Simulation summary

| Crystal | System | Functional | Remark | Result |
|---|---|---|---|---|
| gaseous PtI2 | name: platinum diiodide | B2GP-PLYP-D3(BJ)//ωB97X-D3(BJ) | not checked against measurements; probably a little low, as the bonds to iodine come out too short | E(neutral) − E(anion) with both at the neutral equilibrium geometry 3.38 eV; vertical detachment energy of the anion 3.61 eV |
| gaseous GaCl2I | name: dichloroiodogallium | ωB97M-V//ωB97X-D3(BJ) | not checked against measurements; probably a little low, as the bonds to iodine come out too short | E(neutral) − E(anion) with both at the neutral equilibrium geometry 0.62 eV; vertical detachment energy of the anion 3.15 eV |
| gaseous SiBr4 | name: silicon tetrabromide | PBE0-D3(BJ)//ωB97X-D3(BJ) | not checked against measurements | E(neutral) − E(anion) with both at the neutral equilibrium geometry 0.23 eV; adiabatic electron affinity 1.30 eV; vertical detachment energy of the anion 2.94 eV |
| gaseous Mo(acac) | name: (acetylacetonato)molybdenum | ωB97M-V//ωB97X-D3(BJ) | not checked against measurements; a ground state's spin is unsure; spin-contaminated | E(neutral) − E(anion) with both at the neutral equilibrium geometry 0.35 eV; adiabatic electron affinity 0.71 eV; vertical detachment energy of the anion 0.93 eV |